Simulation summary

- monoclinic Fe₄Pt₂Pd₅Ni₅ in #8: HSE12s density of states within about 0.4 eV of the Fermi level 0.238 states/eV per atom, spin polarisation near the Fermi level -16.46 %, largest spin moment on one atom 3.727 μB
- orthorhombic KNaPdS₂ in #36, (010)-oriented surface, 16.5 Å film: HSE06 hybrid DFT ionization energy 4.25 eV
- tetragonal Ta₅VMo₄ in #123: r2SCAN meta-GGA volume 16.5 Å³/atom
- LaScNi4 in F-43m: GGA-PBEsol density of states within about 0.4 eV of the Fermi level 0.688 states/eV per atom
- tetragonal Ba₄Sr₄Ca₅ in #87: PET-OMAD-S (machine-learned potential) volume 49.4 Å³/atom
- tetragonal Sc₄Rh₃Cu in #123, (110)-oriented surface, 11.2 Å film: GGA-PBEsol computed band gap 0.00 eV
- HfTi2N2 in Immm, (010) surface, 4.1 Å film: HSE12s+SOC computed band gap 0.00 eV
- rhombohedral HgZn₃Se₂Te₂ in #160, Fe_Zn (site 2 of 3), 1 in 12: HSE06 hybrid DFT computed widest gap near the Fermi level 0.483 eV, computed gap between filled and empty levels 0.483 eV, net spin moment of the cell 4 μB, largest spin moment on one atom 3.573 μB
- monoclinic ScHf₂Cu₉ in #12, Ag_Cu (site 3 of 3), 1 in 27: HSE06 hybrid DFT (remark: doubtful: it includes the strain energy of another functional's geometry) substitution energy 0.51 eV
- Mg2CdHgSe4 in P3m1, (11-20) surface, 6.4 Å film: r2SCAN+SOC (remark: doubtful: it includes the strain energy of another functional's geometry) surface energy 0.39 J/m2
- monoclinic LaYO₄ in #8: GGA-PBEsol formation energy -2.99 eV/atom
- hexagonal Rb₂Mo₃As₃ in #187, neutral V_Mo (site 2 of 2), 32-atom cell: HSE06 hybrid DFT density of states within about 0.4 eV of the Fermi level 0.274 states/eV per atom
- tetragonal CaPt₂Ga₂ in #129, neutral Pt_Ca, 30-atom cell, from the pure elements: HSE06 hybrid DFT (remark: doubtful: it includes the strain energy of another functional's geometry) formation energy 2.55 eV
- Rb3Ag3As2 in R-3m: r2SCAN+D3(BJ) computed band gap 1.67 eV
- monoclinic BaAgAuSnSe₄ in #5, neutral Agᵢ, 32-atom cell: OFR2 computed gap between filled and empty levels 0.000 eV
- rhombohedral Ba₂PbNb₂O₈ in #166: DFT-LDA (remark: doubtful: it includes the strain energy of another functional's geometry) formation energy -2.82 eV/atom
- triclinic Pb₇S₅Se₂ in #2, Bi_Pb (site 1 of 4), 1 in 14: HSE06 hybrid DFT computed widest gap near the Fermi level 0.767 eV, computed gap between filled and empty levels 0.000 eV
- cubic HfZrMnFe in #216, neutral V_Zr, 32-atom cell: GGA-PBEsol density of states within about 0.4 eV of the Fermi level 1.075 states/eV per atom, spin polarisation near the Fermi level -45.01 %, net spin moment of the cell 8.43 μB, largest spin moment on one atom 1.193 μB
- tetragonal Cu₂InAlS₄ in #121, Zn_Cu, 1 in 8: WC (remark: doubtful: it includes the strain energy of another functional's geometry) substitution energy 0.35 eV
- rhombohedral Cu₃Al₄ in #166, (11-20)-oriented surface, 4.2 Å film: r2SCAN+D3(BJ) (remark: doubtful) density of states within about 0.2 eV of the Fermi level 0.550 states/eV per atom
- triclinic Pb₆S₂Se₃Te in #2, neutral V_Se (site 2 of 2), 36-atom cell: HSE06 hybrid DFT computed widest gap near the Fermi level 0.637 eV, computed gap between filled and empty levels 0.637 eV
- Nb3WMo2 in Imma: WC density of states within about 0.4 eV of the Fermi level 0.690 states/eV per atom
- PtPd5Ag4 in P4/mmm, (110) surface, 7.9 Å film: r2SCAN+SOC work function 4.81 eV
- YGaGe in P3m1, (11-20) surface, 6.2 Å film: GGA-PBEsol density of states within about 0.2 eV of the Fermi level 0.597 states/eV per atom
- orthorhombic Ti₃Ir₂NiGaSi₂ in #38: GGA-PBEsol longitudinal speed of sound in a polycrystal 5.858 km/s, transverse speed of sound in a polycrystal 3.092 km/s, elastic Debye temperature 428.6 K
- tetragonal Ti₃Nb₂Ru₅ in #123, (110)-oriented surface, 4.3 Å film: GGA-PBEsol computed band gap 0.00 eV
- tetragonal Ag₃Cu₂ in #129: EAM (force field) lowest optical phonon at the zone centre (negative if imaginary) 41.13 cm⁻¹
- CoNiSi4 in Pmmn, Al substituting for Co, 1 in 4: SevenNet-l3i5 (machine-learned potential) substitution energy 2.82 eV
- trigonal Fr₃HCl₂ in #164: r2SCAN0 computed widest gap near the Fermi level 4.498 eV, computed gap between filled and empty levels 4.498 eV
- hexagonal CaYPt₄Sn₂ in #187, (11-20)-oriented surface, 4.5 Å film: rev-vdW-DF2 (remark: doubtful) density of states within about 0.2 eV of the Fermi level 0.582 states/eV per atom
- rhombohedral Be₁₇Zr₂ in #166, neutral V_Be (12-fold site), 38-atom cell: HSEsol+SOC density of states within about 0.4 eV of the Fermi level 0.157 states/eV per atom
- tetragonal ZrS in #129, O_S, 1 in 16: GGA-PBEsol substitution energy -0.90 eV